First-principles data

## cotunnite-type CdF2
DFT (PBEsol) results
remark: doubtful
harmonic average of the effective mass of holes over crystal directions: 5.213 m_0

## CdLi2SiSe4 [I-42m, no. 121]
DFT (PBEsol) results
harmonic average of the effective mass of holes over crystal directions: 1.208 m_0
G_VRH: 14.63 GPa
Hill Young's modulus EH: 38.90 GPa
elastic stiffness coefficient c11: 56.70 GPa
elastic stiffness coefficient c12: 38.29 GPa